{"compound": "gaseous GeOF", "system": "name: fluorooxogermanium", "method": "binary-encounter-Bethe (BEB) theory on G0W0 levels//ωB97X-D3(BJ)", "remark": "this method missed its lab check", "maximum total ionisation cross section by electron impact [Å²]": 5.78}
{"compound": "gaseous B(CF3)2", "system": "name: bis(trifluoromethyl)boron", "method": "binary-encounter-Bethe (BEB) theory on G0W0 levels//ωB97X-D3(BJ)", "remark": "this method missed its lab check", "maximum total ionisation cross section by electron impact [Å²]": 11.4}
{"compound": "gaseous RhHCl2", "system": "name: dichlorohydridorhodium", "method": "binary-encounter-Bethe (BEB) theory on G0W0 levels//ωB97X-D3(BJ)", "remark": "not checked against measurements; a ground state's spin is unsure", "maximum total ionisation cross section by electron impact [Å²]": 12.8, "electron energy at which the ionization cross section peaks [eV]": 73}
{"compound": "gaseous CCl2Br", "system": "name: bromodichloromethyl radical", "method": "binary-encounter-Bethe (BEB) theory on Hartree-Fock orbitals with an ωB97M-V threshold", "remark": "this method missed its lab check", "maximum total ionisation cross section by electron impact [Å²]": 11.5}
{"compound": "gaseous BMe2(OSiH3)", "system": "name: dimethyl(siloxy)borane", "method": "binary-encounter-Bethe (BEB) theory on G0W0 levels//ωB97X-D3(BJ)", "remark": "this method missed its lab check", "maximum total ionisation cross section by electron impact [Å²]": 13.9}
{"compound": "gaseous SiO2", "system": "name: silicon dioxide", "method": "binary-encounter-Bethe (BEB) theory on G0W0 levels//ωB97X-D3(BJ)", "remark": "this method missed its lab check", "maximum total ionisation cross section by electron impact [Å²]": 5.74}
{"compound": "gaseous ReCl5", "system": "name: rhenium pentachloride", "method": "binary-encounter-Bethe (BEB) theory on G0W0 levels//ωB97X-D3(BJ)", "remark": "not checked against measurements", "maximum total ionisation cross section by electron impact [Å²]": 22.2, "electron energy at which the ionization cross section peaks [eV]": 69}
{"compound": "gaseous ZrCl3(OAc)", "system": "name: (acetato)trichlorozirconium", "method": "binary-encounter-Bethe (BEB) theory on G0W0 levels//ωB97X-D3(BJ)", "remark": "not checked against measurements", "maximum total ionisation cross section by electron impact [Å²]": 21.4, "electron energy at which the ionization cross section peaks [eV]": 77}